Formula	System	Functional	IAO charge on the central Ge atom [e]	Leaving-germanium IAO charge [e]
second transition state in the aqueous cleavage of the Ge-Ge bond of GeH-Ge at a corner of a ten-atom cage cut from germanium and capped with H, as on a (111) face (a cluster model of germanium) by OH⁻	3 further explicit waters, etchant at 1 mol/L, direct path with no adduct; at this point: H transfer	ωB97M-V/SMD//B3LYP-D4	0.58	-0.07